First-principles data

adsorbate-free Ta (110) facet, surface Ta atom (bonded to 10 Ta, and to Cl of the adsorbate; level with the adsorbate-free surface's top heavy atom; one of 4 alike) beside intact adsorbed MoCl5, surface coverage 0.81 nm⁻² by r2SCAN ΔSCF on r2SCAN+rVV10 geometries (remark: its lab check passed, but had no case like this; at best metastable, as a reacted form is lower) => Ta 4f7/2 BE (vs. E$_{F}$, one-point calibration to experiment) 22.03 eV, Ta 4f7/2 BE shift from the substrate signal 0.46 eV, initial-state contribution to the Ta 4f7/2 core-level shift relative to the substrate peak 0.56 eV, core-hole screening contribution to the Ta 4f7/2 BE shift relative to the substrate signal -0.10 eV